First-principles data

Ca2Cs2PAs (P4mm) was studied in GGA-PBEsol (remark: without LO-TO splitting), where its highest zone-center phonon frequency equals 235 cm⁻¹. Within GGA-PBEsol, La5Ge4 (C2/m) (remark: without LO-TO splitting) is found to have a highest zone-center phonon frequency of 184 cm⁻¹. HfSiSe (P4/nmm) was studied in GGA-PBEsol (remark: without LO-TO splitting), where its highest zone-center phonon frequency equals 334 cm⁻¹. Within HISS, SnCoMnZr (F-43m) (remark: without LO-TO splitting) is found to have a highest zone-center phonon frequency of 276 cm⁻¹. Within HSE06+D3(BJ), Hf3Se2Te4 (P-3m1) (remark: without LO-TO splitting) is found to have a highest zone-center phonon frequency of 224 cm⁻¹. Within CHGNet 0.3.0 (machine-learned potential), CuPt-ordered GaP0.5As0.5 (R3m) (at 2 GPa) (remark: without LO-TO splitting) is found to have a highest zone-center phonon frequency of 274 cm⁻¹. Tl2MgSe4 (P-42m) was studied in PET-OMat-S (machine-learned potential) (remark: without LO-TO splitting), where its highest zone-center phonon frequency equals 275 cm⁻¹. Within GGA-PBEsol, Al4Mo3 (I4/mmm) (remark: without LO-TO splitting) is found to have a highest zone-center phonon frequency of 345 cm⁻¹. Within MACE-MPA-0 (machine-learned potential), Zn3Au4Mn (I4/mmm) (remark: without LO-TO splitting) is found to have a highest zone-center phonon frequency of 169 cm⁻¹. Within PET-OMAD-S (machine-learned potential), Pb3Mg2Sn3S8 (Cm) (remark: without LO-TO splitting) is found to have a highest zone-center phonon frequency of 279 cm⁻¹. Au2LuLaO6 (R32) was studied in SevenNet-l3i5 (machine-learned potential) (remark: without LO-TO splitting), where its highest zone-center phonon frequency equals 488 cm⁻¹. SnNiCu2 (P4/mmm) (-4.5% uniaxial strain along [110], other dimensions held) was studied in GGA-PBEsol (remark: without LO-TO splitting), where its highest zone-center phonon frequency equals 280 cm⁻¹. Within PET-MAD-S 1.6 (machine-learned potential), KCd2Hg2Sb3 (R-3m) (remark: without LO-TO splitting) is found to have a highest zone-center phonon frequency of 144 cm⁻¹. Within HISS, SnSi4O9 (C2) (remark: without LO-TO splitting) is found to have a highest zone-center phonon frequency of 1134 cm⁻¹. Within GGA-PBEsol, ordered Si0.5Sn0.5 (P63mc) (+2% biaxial strain in the (0001) plane) (remark: without LO-TO splitting) is found to have a highest zone-center phonon frequency of 334 cm⁻¹. Within SevenNet-l3i5 (machine-learned potential), PbGeAs2O8 (C2/m) (remark: without LO-TO splitting) is found to have a highest zone-center phonon frequency of 872 cm⁻¹. Al2CuInO4 (P-6m2) was studied in GGA-PBEsol (remark: without LO-TO splitting), where its highest zone-center phonon frequency equals 784 cm⁻¹. Hg5Cd2S4Se3 (R3m) was studied in PET-OMat-S (machine-learned potential) (remark: without LO-TO splitting), where its highest zone-center phonon frequency equals 258 cm⁻¹. SnRu4Nb3 (R-3m) was studied in PET-MAD-S 1.6 (machine-learned potential) (remark: without LO-TO splitting), where its highest zone-center phonon frequency equals 200 cm⁻¹. Within GGA-PBEsol, Hg3NiTi8 (P4/mmm) (remark: without LO-TO splitting) is found to have a highest zone-center phonon frequency of 297 cm⁻¹. GaAuSc (P-6m2) was studied in GGA-PBEsol (remark: without LO-TO splitting), where its highest zone-center phonon frequency equals 226 cm⁻¹. Within r²SCAN, β-WC (on the lattice of TaC) (remark: without LO-TO splitting) is found to have a highest zone-center phonon frequency of 271 cm⁻¹. Au3Na2CsSb2 (R-3m) was studied in WC (remark: without LO-TO splitting), where its highest zone-center phonon frequency equals 195 cm⁻¹. Bi2S2Se (R3m) was studied in PET-OMAD-S+D3(BJ) (machine-learned potential) (remark: without LO-TO splitting), where its highest zone-center phonon frequency equals 254 cm⁻¹. Within PET-OMat-S (machine-learned potential), Pb7Ir2Ca (I4/mmm) (remark: without LO-TO splitting) is found to have a highest zone-center phonon frequency of 143 cm⁻¹. TaZrSr2O6 (I4/m) was studied in GGA-PBEsol (remark: without LO-TO splitting), where its highest zone-center phonon frequency equals 777 cm⁻¹. AlPdMg2 (P63/mmc) was studied in PET-OMat-S (machine-learned potential) (remark: without LO-TO splitting), where its highest zone-center phonon frequency equals 309 cm⁻¹. ZrGeSi4N8 (I-4) was studied in BEEF-vdW (remark: without LO-TO splitting), where its highest zone-center phonon frequency equals 915 cm⁻¹. Within MACE-MPA-0 (machine-learned potential), AgIr4Ta3 (P4/mmm) (remark: without LO-TO splitting) is found to have a highest zone-center phonon frequency of 158 cm⁻¹. Within PET-OMat-S (machine-learned potential), Ni2CoPt2Fe2 (C2/m) (remark: without LO-TO splitting) is found to have a highest zone-center phonon frequency of 255 cm⁻¹. Within MACE-MPA-0 (machine-learned potential), In2Cu3 (P-3m1) (remark: without LO-TO splitting) is found to have a highest zone-center phonon frequency of 178 cm⁻¹. Al4PtIr3 (P2/m) was studied in PET-MAD-S 1.6 (machine-learned potential) (remark: without LO-TO splitting), where its highest zone-center phonon frequency equals 365 cm⁻¹.